{"compound": "Zr2NiAsP", "space_group": "P63/mmc", "system": "neutral Ni-on-As antisite defect, 30-atom cell, μ_i = μ_i(pure element)", "method": "DFT (PBEsol)", "defect formation energy [eV]": 2.83}
{"compound": "CrNi2", "space_group": "I4/mmm", "system": "neutral Ni-on-Cr antisite defect, supercell size: 27 atoms, chemical potential limit: Ni-rich", "method": "HSE06 hybrid DFT", "remark": "doubtful: it includes the strain energy of another functional's geometry", "defect formation energy [eV]": 0.89}
{"compound": "Ca3Mg3In8", "space_group": "C2/m", "system": "neutral Mg vacancy (next to 6 In and 2 Mg), 28-atom cell, μ_i = μ_i(pure element)", "method": "HSE06 hybrid DFT", "remark": "doubtful: it includes the strain energy of another functional's geometry", "defect formation energy [eV]": 0.43}
{"compound": "Ti5Ru4Pd", "space_group": "P4/mmm", "system": "neutral Ti vacancy (site 2 of 3), 40-atom cell, μ_i = μ_i(pure element)", "method": "MACE-MPA-0 (machine-learned potential)", "defect formation energy [eV]": 3.22}
{"compound": "SrHfPd2", "space_group": "P4/mmm", "system": "neutral Pd vacancy, 32-atom cell, μ_i = μ_i(pure element)", "method": "DFT (PBEsol)", "defect formation energy [eV]": 2.13}
{"compound": "Ti4Pt4GeSi3", "space_group": "I-42m", "system": "neutral Ti-on-Pt antisite defect, 24-atom cell, μ_i = μ_i(pure element)", "method": "optB86b-vdW", "remark": "doubtful: it includes the strain energy of another functional's geometry", "defect formation energy [eV]": 4.66}
{"compound": "Ta2CrMn8Al", "space_group": "P3m1", "system": "neutral Mn vacancy (next to 3 Al, 6 Mn and 3 Ta), 36-atom cell, μ_i = μ_i(pure element)", "method": "DFT (PBEsol)", "defect formation energy [eV]": 2.80}
{"compound": "Sr3Pt4Zn4", "space_group": "I-42m", "system": "neutral Pt interstitial, 33-atom cell, from the pure elements", "method": "DFT (PBEsol)", "defect formation energy [eV]": 0.03}